| compound | theory | remark | activation energy Ea (reference: reactants adsorbed separately) [eV] |
|---|---|---|---|
| CH3CH* + O* → CH3C* + OH* step on the (0001) surface of Ru | rev-vdW-DF2 | this method missed its lab check | 1.58 |